Calculations on iron tetrachloride (space group No. 65) with r2SCAN yield a calculated gap between filled and empty levels of 0.000 eV.